Crystal, Symmetry, Functional, Remark, Result
bcc Cr(100) on top of rock-salt LiH(100), -, r2SCAN+rVV10 with HSE06 band edges, this method failed a lab check: a barrier's change between two metals on one substrate, n-SBH 0.136 eV; p-SBH 3.83 eV
hexagonal CdSe(10-10) covered by hexagonal CdS(10-10), -, r2SCAN+rVV10, -, ideal work of separation 0.929 J m-2; shortest nearest-neighbour distance across the interface 2.55 Å; interface dipole -0.123 eV
Ti8Ga4N, P4/mmm, r²SCAN, -, formation energy per atom -0.7 eV/atom
zircon-type TbVO4(100) covered by orthorhombic CaSO4(100), -, r2SCAN+rVV10, -, ideal work of separation 1.20 J m-2; shortest nearest-neighbour distance across the interface 2.29 Å; interface dipole -0.191 eV
ZrS3 monolayer contacted by RuO2(110), -, r2SCAN+rVV10 with HSE06 band edges, "this method failed a lab check: a barrier's change between two contacts, against spectra", n-SBH 0.808 eV; p-SBH 1.22 eV
monoclinic Y2MoO6(010) covered by cubic SrO(100), -, r2SCAN+rVV10, -, ideal work of separation 1.04 J m-2; shortest nearest-neighbour distance across the interface 2.30 Å; interface dipole -2.84 eV
orthorhombic Pd3S(001) on top of cubic ZnS(110), -, r2SCAN+rVV10 with HSE06 band edges, this method failed a lab check: a barrier's change between two metals on one substrate, n-SBH 1.72 eV; p-SBH 1.69 eV
R-3 MgTiO3(01-12) on P63mc GaN(11-20), -, r2SCAN+rVV10 with HSE06 band edges, -, E_v(MgTiO3) - E_v(GaN) -1.84 eV; E_c(MgTiO3) - E_c(GaN) 0.230 eV
Fm-3m NaCl(100) on R-3m CdCN2(01-12), -, r2SCAN+rVV10, -, ideal work of separation 0.327 J m-2; shortest nearest-neighbour distance across the interface 2.56 Å; interface dipole -0.0179 eV
"rhombohedral CaCO3(10-11)/α-BiNbO4(010) heterojunction, lattice match 2", -, r2SCAN+rVV10 with HSE06 band edges, -, E_v(CaCO3) - E_v(BiNbO4) -0.536 eV; E_c(CaCO3) - E_c(BiNbO4) 2.46 eV
orthorhombic Sr2PdO3(001) covered by cubic CaO(100), -, r2SCAN+rVV10, -, ideal work of separation 1.21 J m-2; shortest nearest-neighbour distance across the interface 2.32 Å; interface dipole 0.563 eV
Pm-3m YB6(110) on Fm-3m MgO(100), -, r2SCAN+rVV10 with HSE06 band edges, this method failed a lab check: a barrier's change between two metals on one substrate, n-SBH 2.22 eV; p-SBH 4.47 eV
ferroelectric orthorhombic ZrO2(110)/monoclinic As2Se3(010) heterojunction, -, r2SCAN+rVV10 with HSE06 band edges, -, E_v(ZrO2) - E_v(As2Se3) -1.80 eV; E_c(ZrO2) - E_c(As2Se3) 1.73 eV
P-3m1 PtS2(0001) on P63/mmc InSe(0001), -, r2SCAN+rVV10, -, ideal work of separation 0.240 J m-2; shortest nearest-neighbour distance across the interface 3.43 Å; interface dipole 0.0665 eV
HfTa2, I4/mmm, r²SCAN, -, crystal density 15.37 g cm⁻³; formation energy ΔE_cp relative to the most competing phases 103 meV atom⁻¹; cohesive energy 7.33 eV/atom; Fermi-level density of states 1.22 per eV per atom
"β-PbF2(111) covered by fcc Au(111), lattice match 3", -, r2SCAN+rVV10, -, shortest nearest-neighbour distance across the interface 2.66 Å; interface dipole 0.274 eV
F-43m GaAs(100) on I-4 Cu2ZnSnS4(100), -, r2SCAN+rVV10 with HSE06 band edges, -, E_v(GaAs) - E_v(Cu2ZnSnS4) 0.372 eV; E_c(GaAs) - E_c(Cu2ZnSnS4) 0.348 eV
"cubic NaCl(100) covered by cubic LaRu2(111), lattice match 2", -, r2SCAN+rVV10, this method failed a lab check: work of separation, ideal work of separation 0.484 J m-2
interface between Ni(001) and BaO-ended cubic perovskite-structured BaZrO3(001), -, r2SCAN+rVV10 with HSE06 band edges, -, n-SBH 1.75 eV
tetragonal HgCdTe2(001) [zincblende (100)]/L-Mg2NF(001) heterojunction, -, r2SCAN+rVV10 with HSE06 band edges, -, E_v(HgCdTe2) - E_v(Mg2NF) 0.710 eV; E_c(HgCdTe2) - E_c(Mg2NF) -2.53 eV
hexagonal MoTe2(0001)/tetragonal ZrO2(101) heterojunction, -, r2SCAN+rVV10 with HSE06 band edges, -, E_v(MoTe2) - E_v(ZrO2) 2.55 eV; E_c(MoTe2) - E_c(ZrO2) -1.93 eV
Cd9O2S7, #4, "HSE06 with spin-orbit coupling where it matters, at 300 K", -, HSE06 electron DOS mass 0.17 m0
Ga3Hf4Lu2N3, #63, r²SCAN, -, formation energy per atom -1.3 eV/atom
CaSnO3/KNbO3 (substrate: K0.5Ag0.5NbO3(001)), -, a dielectric-dependent hybrid + SOC, -, E_v(CaSnO3) - E_v(KNbO3) -0.793 eV; theoretical band gap E_g of CaSnO3 4.95 eV; theoretical band gap E_g of KNbO3 2.93 eV